r2SCAN+rVV10 predicts that the o-phosphorus pentoxide (1 0 1) surface (remark: may be polar) has a surface formation energy of 1.13 J/m2.
r2SCAN+rVV10 predicts that Tl$_{3}$GaSb$_{4}$ (space group Pm) has an E$_{f}$ of 0.00 eV atom⁻¹.